According to OFR2, Sr2Y (R-3m) (remark: doubtful: it includes the strain energy of another functional's geometry) has an energy of formation of 0.2 eV/atom.
According to MS2, Sr2InRh3O8 (R3m) (remark: doubtful: it includes the strain energy of another functional's geometry) has an energy of formation of -1.6 eV/atom.